Calculated properties

4H-silicon carbide (No. 186), Pt_{i}, 4H polytype, charge +1, spin 1/2, about C1 symmetry, nucleus: Pt with 3 C at 1.93 to 2.18 Å and 4 Si at 2.14 to 2.53 Å, part of the defect, 1.93 Å from the atom with the most spin | PBEsol on HSE06 geometries (remark: transition-metal guests' couplings missed their lab check; the orbital term is left out, and may be large) | axial ¹⁹⁵Pt hyperfine coupling b (A∥ = a + 2b): -85.4 MHz
diamond cubic silicon (No. 227), nearest-neighbor Pt_{Si}–Li_{i} pair, charge -1, spin 1, about Cs symmetry, nucleus: Pt with 4 Si at 2.32 to 2.35 Å and 1 Li at 2.45 Å, part of the defect and with the most spin | DD-PBE0 on HSE06 geometries (remark: transition-metal guests' couplings missed their lab check; the ground state is unsure; sensitive to the k-mesh; rough, as it's sensitive to the k-mesh; the orbital term is left out, and may be large) | axial ¹⁹⁵Pt hyperfine coupling b (A∥ = a + 2b): -104 MHz
monoclinic zirconium dioxide, Pt_{Zr}, charge +1, spin 1/2, about C1 symmetry, nucleus: Pt with 6 O at 1.93 to 2.10 Å, part of the defect, 1.93 Å from the atom with the most spin | HSE06 (remark: transition-metal guests' couplings missed their lab check; the orbital term is left out, and may be large) | axial ¹⁹⁵Pt hyperfine coupling b (A∥ = a + 2b): -126 MHz